Calculated properties

HSE06 on r2SCAN geometries predicts that AlAs (F-43m) with Ge replacing 3.12% of the As atoms (6.8×10²⁰ cm⁻³) (without spin-orbit coupling, periodic arrangement of neutral dopant atoms, undoped bulk r2SCAN cell dimensions) (remark: not checked against measurements) has a mean energy of the minority-spin Ge p level in the valence band (above the valence band edge) of -0.520 eV, a bottom of the minority-spin Ge p level in the valence band (above the valence band edge) of -0.52 eV, a top of the minority-spin Ge p level in the valence band (above the valence band edge) of -0.52 eV, a filling of the minority-spin Ge p level in the valence band of 100 % and a share on Ge of the minority-spin Ge p level in the valence band of 31 %.